According to rev-vdW-DF2, solid Fe(C9H10BN6)2 (C9H10BN6 has SMILES c1cnn([BH-](n2cccn2)n2cccn2)c1) (molecular crystal, space group P21/c, 4 formula units per primitive cell) has a mean Fe-N bond length of 1.944 Å, a shortest intermolecular C-H contact of 2.73 Å, a shortest intermolecular H-H contact of 2.21 Å and a shortest intermolecular B-H contact of 2.94 Å.